bare TiN(100), reaction toluidine → C7H8N* + H* (by N-H scission, with the H going to the surface's N; toluidine = p-toluidine), 1.16 nm² cell by rev-vdW-DF2//r2SCAN+rVV10 (remark: not checked against measurements) => reaction energy to the adsorbed products, relative to the separated reactants -0.53 eV
Ti(0001) + 5.1 Cl nm⁻² (terrace), etch step *TiCl3 + *Cl → TiCl4(g) (the Ti is an adatom, and takes Cl from the terrace), A = 1.19 nm² per surface cell by rev-vdW-DF2//r2SCAN+rVV10 (remark: not checked against measurements; its electronic state is in doubt; r2SCAN+rVV10's magnetism here may be an artefact) => E_rxn to the isolated products 5.36 eV, ΔE_rxn before desorption of the products 0.28 eV, E_des of the gaseous product 5.08 eV
ring cleavage of surface-bound cyclo[CCHCH(O)CHCHCH] to give the open-chain species CHCCHCHCHCHO* on Ru(0001) by optB88-vdW//rev-vdW-DF2 (remark: not checked against measurements) => reaction energy with each species adsorbed separately -0.52 eV
bare WC(0001), ending in W, reaction SiMe3(NMe2) → SiMe3* + NMe2* (SiMe3(NMe2) = (dimethylamino)trimethylsilane), 0.88 nm² cell by rev-vdW-DF2//r2SCAN+rVV10 (remark: not checked against measurements) => reaction energy from the separated reactants to the adsorbed products, with the surface annealed -2.15 eV